{"formula": "hexagonal W₃NbSe₈ (tungsten niobium selenide)", "sg": "P-6m2, #187", "xc": "r2SCAN meta-GGA", "remark": "doubtful: it includes the strain energy of another functional's geometry", "E_f [eV atom⁻¹]": -0.7}
{"formula": "orthorhombic AlB₄P₄Sb", "sg": "Imm2, #44", "xc": "MACE-MPA-0 (machine-learned potential)", "E_f [eV atom⁻¹]": -0.1}
{"formula": "rhombohedral CuNbO₃ (copper niobium oxide)", "sg": "R-3, #148", "xc": "DFT-LDA", "E_f [eV atom⁻¹]": -2.1}
{"formula": "orthorhombic ZrV₂C₂ (zirconium vanadium carbide)", "sg": "Immm, #71", "xc": "r2SCAN+rVV10", "remark": "doubtful: it includes the strain energy of another functional's geometry", "E_f [eV atom⁻¹]": -0.8}
{"formula": "orthorhombic PtZn intermetallic", "sg": "Pmmn, #59", "xc": "DFT (PBEsol)", "E_f [eV atom⁻¹]": -0.4}
{"formula": "CoFeAs", "sg": "F-43m", "xc": "MS-B86bl", "E_f [eV atom⁻¹]": 0.1}
{"formula": "rhombohedral YPdAu₄ intermetallic", "sg": "R3m, #160", "xc": "SevenNet-0 (machine-learned potential)", "E_f [eV atom⁻¹]": -0.5}
{"formula": "orthorhombic BiSF", "sg": "Pnma, #62", "xc": "HSE06+D3(BJ)", "remark": "doubtful: it includes the strain energy of another functional's geometry", "E_f [eV atom⁻¹]": -1.4}
{"formula": "tetragonal NbPt₆Sn intermetallic", "sg": "P4/mmm, #123", "xc": "r2SCAN+rVV10", "remark": "doubtful: it includes the strain energy of another functional's geometry", "E_f [eV atom⁻¹]": -0.5}
{"formula": "orthorhombic InGaNAs", "sg": "Pmm2, #25", "xc": "HSE06 hybrid DFT", "remark": "doubtful: it includes the strain energy of another functional's geometry", "E_f [eV atom⁻¹]": -0.1}
{"formula": "hexagonal PdTe (palladium telluride)", "sg": "P6₃mc, #186", "xc": "DFT-LDA", "E_f [eV atom⁻¹]": -0.1, "experimental value": "PdTe (P63/mmc): formation enthalpy -9 kcal/mol (298 K)"}
{"formula": "orthorhombic SrScS₂ (strontium scandium sulfide)", "sg": "Imma, #74", "case": "P-1 order", "xc": "DFT (PBEsol)", "E_f [eV atom⁻¹]": -2.0}
{"formula": "InGa3As3Bi", "sg": "R3m", "xc": "DFT (PBEsol)", "E_f [eV atom⁻¹]": -0.1}
{"formula": "Mg3Mn3Se2Te4", "sg": "P3m1", "xc": "HSE06 hybrid DFT", "E_f [eV atom⁻¹]": -1.0}
{"formula": "rhombohedral Hg₄SiGe₃", "sg": "R3m, #160", "xc": "WC", "remark": "doubtful: it includes the strain energy of another functional's geometry", "E_f [eV atom⁻¹]": 0.3}
{"formula": "monoclinic Sr₂AgAl intermetallic", "sg": "P2₁/m, #11", "xc": "HSE06 hybrid DFT", "E_f [eV atom⁻¹]": -0.2}